First-principles data

PBEsol+DMFT gives orthorhombic CsNiH in No. 63 a largest lasting moment of a d shell in the paramagnet of 0.092 μB, a largest instantaneous moment of a d shell of 0.858 μB and a mass enhancement of the quasiparticles of 1.380. PBEsol+DMFT predicts that A15 V$_3$Sn has a largest lasting moment of a d shell in the paramagnet of 0.400 μB, a largest instantaneous moment of a d shell of 1.958 μB and a mass enhancement of the quasiparticles of 1.425. PBEsol+DMFT predicts that SrScNiAs2 in I-4m2 has a largest lasting moment of a d shell in the paramagnet of 0.383 μB, a largest instantaneous moment of a d shell of 1.039 μB and a mass enhancement of the quasiparticles of 1.927. PBEsol+DMFT predicts that trigonal CaMn$_2$Bi$_2$ in No. 164 (remark: not the ground state) has a largest lasting moment of a d shell in the paramagnet of 4.026 μB and a largest instantaneous moment of a d shell of 4.092 μB. PBEsol+DMFT predicts that 2-MnP4 in P-1 has a largest lasting moment of a d shell in the paramagnet of 0.072 μB and a largest instantaneous moment of a d shell of 1.685 μB. PBEsol+DMFT gives Ti$_2$InC MAX phase a largest lasting moment of a d shell in the paramagnet of 0.051 μB, a largest instantaneous moment of a d shell of 1.564 μB and a mass enhancement of the quasiparticles of 1.140. PBEsol+DMFT gives L12 TiNi3 in Pm-3m a largest lasting moment of a d shell in the paramagnet of 0.096 μB, a largest instantaneous moment of a d shell of 1.611 μB and a mass enhancement of the quasiparticles of 1.191. PBEsol+DMFT predicts that orthorhombic Mn$_2$RhB$_2$ in No. 65 has a largest lasting moment of a d shell in the paramagnet of 2.373 μB and a largest instantaneous moment of a d shell of 2.886 μB. PBEsol+DMFT gives L10 NiFe in P4/mmm (-1.5% uniaxial strain along [100]) a largest lasting moment of a d shell in the paramagnet of 2.193 μB and a largest instantaneous moment of a d shell of 2.561 μB. PBEsol+DMFT gives cubic PdMn$_7$ in No. 225 ((001) biaxial strain, ε = -3%) a largest lasting moment of a d shell in the paramagnet of 1.016 μB, a largest instantaneous moment of a d shell of 2.296 μB and a mass enhancement of the quasiparticles of 2.160. PBEsol+DMFT gives trigonal Ti$_2$SnSe$_6$ in No. 164 (using the Hf$_2$SnSe$_6$ cell parameters) a largest lasting moment of a d shell in the paramagnet of 0.052 μB and a largest instantaneous moment of a d shell of 1.433 μB. PBEsol+DMFT gives orthorhombic YRhIn$_2$ in No. 63 a largest lasting moment of a d shell in the paramagnet of 0.000 μB, a largest instantaneous moment of a d shell of 1.147 μB and a mass enhancement of the quasiparticles of 1.024.